Computed values

crystal  symmetry  theory  remark  enthalpy of formation [eV per atom]  experiment
B3NPAs  P3m1, no. 156  PET-OMAD-S (machine-learned potential)  -  -0.09  -
Ba2NbSnO6  P4/mmm  DFT-PBE  doubtful: it includes the strain energy of another functional's geometry  -2.47  -
CoNiCu  I4mm, no. 107  DFT-PBEsol  -  0.06  -
PtSn4  Ccce  revTPSS  -  -0.40  -
InBAsSb  Pmm2, no. 25  DFT-PBEsol  -  0.30  -
Zn2SSe  Cm  DFT-PBE  doubtful: it includes the strain energy of another functional's geometry  -0.73  -
Bi2FeAlO6  R3, no. 146  DFT (LDA)  not the ground state; doubtful: it includes the strain energy of another functional's geometry  -1.81  -
ordered Sn0.5Ge0.1Si0.4  Imm2, no. 44  PBE+D3  doubtful: it includes the strain energy of another functional's geometry  0.14  -
ordered Ga0.5Al0.5As  P3m1, no. 156  DFT-r2SCAN  -  -0.53  -
ordered InP0.5As0.5  I-42d, no. 122  PET-MAD-S 1.6 (machine-learned potential)  -  -0.38  -
IrPt3Ni4Si8  Pm  DFT-PBEsol  -  -0.66  -
Ga5AlP6  Cm, no. 8  DFT-PBE  -  -0.45  -
ZrO2  P42/nmc, no. 137  MACE-MPA-0+D3(BJ) (machine-learned potential)  -  -3.56  ZrO2 (baddeleyite, P21/c): formation enthalpy -1100.6 kJ/mol (298 K)
GdSeS  P4/nmm, no. 129  DFT-PBE  -  -1.69  -
ordered Sn0.25Si0.75O2  Immm, no. 71  DFT (LDA)  doubtful: it includes the strain energy of another functional's geometry  -2.75  -
Ba2ZrPbO6  P4/mmm, no. 123  MACE-MPA-0 (machine-learned potential)  -  -2.60  -
SrInBi  P63/mmc  PET-OMAD-S (machine-learned potential)  -  -0.50  -
Ta2Nb2V3N7  C2/m, no. 12  PET-OMAD-S (machine-learned potential)  -  -1.17  -
Ti2PtCu  P4mm, no. 99  MACE-MPA-0 (machine-learned potential)  -  -0.50  -
Ga2GeSiO7  Cm, no. 8  optB88-vdW  doubtful: it includes the strain energy of another functional's geometry  -2.21  -
SrFe2ZrO6  P4/mmm, no. 123  DFT (LDA)  -  -2.43  -
PbCdS2  R3m, no. 160  DFT-PBE  -  -0.48  -
CuInSn2P4  I-4, no. 82  DFT (LDA)  doubtful: it includes the strain energy of another functional's geometry  -0.12  -
Co3NiSi4  R3, no. 146  DFT-PBEsol  -  -0.67  -